Simulation summary

* α-cristobalite SiO2(101) surface with 4.9 single silanol groups per nm², band of the Ru-O stretch of OH bonded to Ru (one mode per cell) at the reacting site after the step O-Ru(C5H5)* + H2O → O-Ru(OH)* + CpH (earlier: RuCp2 binds at O-H and loses Cp as CpH), computational cell 1.6 nm² in area: rev-vdW-DF2 (remark: the product may have lower forms) mean bond length ⟨r⟩ of the stretching bonds 1.931 Å